First-principles data

r2SCAN meta-GGA gives NbMnP (No. 62) a size of the Mn NMR quadrupolar coupling CQ of 16.3 MHz, a highest zero-field quadrupole resonance frequency of the Mn nuclei of 4.79 MHz, a principal component of the electric field gradient at the phosphorus site of -1.26 ×10²¹ V/m² and a P-site field-gradient asymmetry parameter of 0.81.

r2SCAN+U predicts that Na4GaCr3O8 (R-3m) has a size of the Cr NMR quadrupolar coupling CQ of 3.61 MHz and a highest zero-field quadrupole resonance frequency of the Cr nuclei of 1.82 MHz.

r2SCAN meta-GGA gives BiScIrO6 (P-31c) a size of the Sc NMR quadrupolar coupling CQ of 8.64 MHz, a highest zero-field quadrupole resonance frequency of the Sc nuclei of 1.85 MHz, a principal component of the electric field gradient at the oxygen site of 8.38 ×10²¹ V/m², an O-site field-gradient asymmetry parameter of 0.37, a size of the O NMR quadrupolar coupling CQ of 5.19 MHz and a highest zero-field quadrupole resonance frequency of the O nuclei of 1.52 MHz.

r2SCAN meta-GGA gives Ti3TaMn2 (No. 123) a size of the Mn NMR quadrupolar coupling CQ of 11.0 MHz and a highest zero-field quadrupole resonance frequency of the Mn nuclei of 3.30 MHz.